Computed values

[VASP (PBE)] Sb-doped Si(001) with +3.5% applied strain in H ambient (Δμ_H = −0.47 eV): surface free energy γs = 0.724 J/m², threshold chemical potential for clearing = -0.959 eV, average surface stress σs = 0.273 N/m, separation from the nearest phase boundary = 0.30 eV, segregation energy ΔE_seg = -1.11 eV
[VASP (PBE)] Si in Ge(001) at −1.5% strain under As at Δμ = −0.25 eV: surface free energy γs = 0.523 J/m², separation from the nearest phase boundary = 0.30 eV, segregation energy ΔE_seg = 0.0358 eV
[VASP (PBE)] P-doped Ge(001) with −1.5% applied strain in Br ambient (Δμ_Br = −0.05 eV): surface free energy γs = 0.289 J/m², threshold chemical potential for clearing = -0.632 eV, average surface stress σs = -0.282 N/m, separation from the nearest phase boundary = 0.49 eV, segregation energy ΔE_seg = -0.539 eV
[r2SCAN+rVV10, for its lowest face] CsCl-type ThTe: specific surface energy = 1.10 J/m², work function Φ = 2.62 eV